Simulation summary

| formula | case | functional | remark | relative energy (wurtzite phase = 0) [meV per formula unit] |
|---|---|---|---|---|
| rock salt AlN with Mg on 25% of the cation sites and Zr on 25% of the cation sites | stress-free, one quasi-random Al24Mg12Zr12N48 cell | DFT-r2SCAN | the same calculation in r2SCAN+rVV10 missed its lab check | -39.9 |
| rock salt ZnO with Li on 8.33% of the cation sites and Al on 8.33% of the cation sites | stress-free, one quasi-random Zn40Li4Al4O48 cell | r2SCAN+rVV10 | this method missed its lab check | 81.0 |
| B3-type GaN with cation-site occupancies of 25% Zn and 25% Sn | unstressed, disorder represented by a single Ga24Zn12Sn12N48 quasirandom cell | DFT-r2SCAN | not checked against measurements | 1.8 |
| halite-structured Al0.67Sc0.33N with a cation-site Zn occupancy of 8.33% and an anion-site O occupancy of 8.33% | unstressed, disorder represented by a single Al28Sc16Zn4N44O4 quasirandom cell | DFT (LDA) | the same calculation in r2SCAN+rVV10 missed its lab check | 36.9 |
| B1-phase GaN with Be occupying 25% and Hf occupying 25% of cation sites | unstressed, disorder represented by a single Ga24Be12Hf12N48 quasirandom cell | r2SCAN+rVV10 | this method missed its lab check | 407.0 |
| layered hexagonal (held flat) Al0.75Sc0.25N with Mg on 2.08% of the cation sites and Si on 2.08% of the cation sites | stress-free, one quasi-random Al34Sc12SiMgN48 cell | r2SCAN+rVV10 | not checked against measurements | 114.0 |
| Co-doped layered hexagonal ZnO (8.33% of cation sites, layers held flat) | unstressed, disorder represented by a single Zn44Co4O48 quasirandom cell | r2SCAN+rVV10 | not checked against measurements; a structure has almost no gap, so the k-mesh may be too coarse | 108.3 |
| layered hexagonal (held flat) AlN with C on 2.08% of the anion sites and O on 2.08% of the anion sites | σ = 0, Al48CN46O supercell | DFT-PBEsol | not checked against measurements | 176.5 |
| B3-type GaN with cation-site occupancies of 16.7% Be and 16.7% Zr | unstressed, disorder represented by a single Ga32Be8Zr8N48 quasirandom cell | r2SCAN+rVV10 | not checked against measurements; sensitive to the k-mesh or electronic state | 25.8 |
| rock salt AlN with As on 8.33% of the anion sites | σ = 0, Al48N44As4 supercell | r2SCAN+rVV10 | this method missed its lab check | 465.1 |
| rock salt Al0.67Sc0.33N with Ca on 4.17% of the cation sites and Hf on 4.17% of the cation sites | stress-free, one quasi-random Al28Sc16Hf2Ca2N48 cell | r2SCAN+rVV10 | this method missed its lab check | 86.4 |
| zinc-blende AlN doped with 12.5% Ca on the cation sublattice and compensated by 4.17% vacancies on the N sublattice | unstressed, disorder represented by a single Al42Ca6N46 quasirandom cell | DFT-r2SCAN | not checked against measurements | 109.3 |